crystal, space group, functional, formation energy [eV/atom]
Ba₄N₄U, #12, r2SCAN+rVV10, -1.1
Ni9CuSn2, P4/mmm, r²SCAN, 0.0
Ni₇P₄, #187, r²SCAN, -0.4
CdLi₂S₄U, #10, r²SCAN, -1.4
AgF₆Fr₂Rb, #225, r²SCAN, -2.3
Ga₂RhSr₆, #189, r²SCAN, -0.3
Al₈MoZn₅, #119, r²SCAN, 0.0
Rb₁₀SeTe₄, #87, r2SCAN+rVV10, -1.2
AgF₁₂P₂, #2, r2SCAN+rVV10, -2.5
NbSSe, #164, r2SCAN+rVV10, -1.1
Au₂In₂Ni₃, #166, r²SCAN, -0.1
CePt₂Sn₂, #129, r²SCAN, -0.9
Ag₂AlLi₂, #12, r²SCAN, -0.2
CuMoZr₂, #225, r²SCAN, -0.1
FrBiF6, R-3, r²SCAN, -2.4
MnHCO₃, #14, r2SCAN+U+rVV10, -1.5
Au₆Cu₃Ga₂, #2, r²SCAN, -0.1
Sc3MgNi8, R3m, r²SCAN, -0.4
Li₂Pd, #191, r²SCAN, -0.3
Al₅CrHf, #123, r²SCAN, -0.2
Nb₃O₂₄P₆Sb, #146, r²SCAN, -2.5
C₁₀H₈O₆Zn, #15, r2SCAN+rVV10, -0.5
K₂PbCu(NO₂)₆ (potassium lead hexanitrocuprate(II)), #69, r²SCAN, -0.6
FeMnOTe, #11, r²SCAN, -0.9
Cu₂In₅Ti₄, #10, r²SCAN, -0.2
BaBiIn, #156, r2SCAN+rVV10, -0.8
C₁₂H₈N₂NaO₈P, #2, r2SCAN+rVV10, -0.5
Se₈SnTi₄, #166, r²SCAN, -1.2
F₆NaTlU, #163, r2SCAN+U, -3.3
C4H10O6Zn, C2/c, r2SCAN+rVV10, -0.9
AuInLa₂Ru, #11, r²SCAN, -0.6
Br₆FeHf, #15, r2SCAN+U+rVV10, -1.3